First-principles data

Compound, Symmetry, Method, Result
triclinic Li6Zr6HCl18, P1, r2SCAN, stiffness coefficient c44 12.9 GPa; stiffness coefficient c55 15.2 GPa; stiffness coefficient c66 12.9 GPa; stiffness coefficient c14 0.2 GPa; stiffness coefficient c15 -0.1 GPa; stiffness coefficient c16 0.2 GPa
Zr4Cr, I4/m, r2SCAN, stiffness coefficient c16 23.8 GPa
orthorhombic Sr2Ag3Ge, Pmm2, r2SCAN, stiffness coefficient c44 18.0 GPa; stiffness coefficient c55 21.7 GPa; stiffness coefficient c66 19.4 GPa
rhombohedral LaRhSi2, R-3m, r2SCAN, stiffness coefficient c11 217 GPa; stiffness coefficient c12 135 GPa; stiffness coefficient c13 68.9 GPa; stiffness coefficient c33 163 GPa; stiffness coefficient c44 65.5 GPa; stiffness coefficient c14 38.3 GPa